First-principles data

| Formula | Space group | Functional | Result |
|---|---|---|---|
| Be8Cd8Si16BiAs31 | P1 | r2SCANh | calculated band gap 1.76 eV |
| CaFe<sub>4</sub>B<sub>4</sub> | No. 86 | r2SCAN | elongation of the equilibrium shape 1.41; flatness of the equilibrium shape 1; share of the equilibrium shape on its main form of face 21 %; mean surface energy of the equilibrium shape 2.28 J/m²; formation energy of a 5 nm particle -0.064 eV per atom; sphericity of the equilibrium shape 0.95 |
| Fe<sub>2</sub>AlO<sub>6</sub> | No. 150 | r2SCAN | shear modulus 113 GPa; Young's modulus 286 GPa |
| CaGa<sub>2</sub>P<sub>2</sub> | No. 194 | DD-RSH-CAM with spin-orbit coupling | calculated band gap 0.75 eV |